We ran r²SCAN+U, under hydrostatic pressure on TiTa<sub>3</sub>O<sub>6</sub> [R-3] and found that its hydrostatic bulk modulus is 171 GPa. We ran DFT (r2SCAN) on Ni5Ge3 [P-62m] and found that its hydrostatic bulk modulus is 182 GPa and its highest Γ-point phonon frequency without LO–TO splitting is 346 1/cm.